## HfGeSi2O8 (space group I-4m2)
PW91 results
CBM effective mass: 0.38 m0